Simulation summary

Formula  Space group  Functional  Result
cubic W<sub>3</sub>Ge  Pm-3n, No. 223  r2SCAN  shortest W–W bond length 2.48 Å; shortest W–Ge distance 2.77 Å
Zr2Ru  Cmcm  r2SCAN  zirconium 4d occupation number per atom 3.0; band center ε_4d − E<sub>F</sub> of occupied Zr states -2.08 eV; ruthenium 4d occupation number per atom 7.4; band center ε_4d − E<sub>F</sub> of occupied Ru states -2.58 eV
orthorhombic NaLi<sub>3</sub>Si<sub>6</sub>  Pnma, No. 62  r2SCAN  main component V<sub>zz</sub> of the EFG tensor at Na 0.64 ×10²¹ V/m²; asymmetry parameter η of the Na EFG tensor 0.15; Na quadrupolar coupling constant C<sub>Q</sub> (absolute value) 1.62 MHz; highest nuclear quadrupole resonance frequency of sodium 0.811 MHz
wallisite As<sub>2</sub>CuPbS<sub>5</sub>Tl  -  r2SCAN  copper 3d occupation number per atom 9.7; Cu 3d-band center vs. VBM (occupied states) -1.38 eV; arsenic 4s occupation number per atom 1.7; As 4s-band center vs. VBM (occupied states) -10.70 eV; arsenic 4p occupation number per atom 2.8; sulfur 3p occupation number per atom 4.6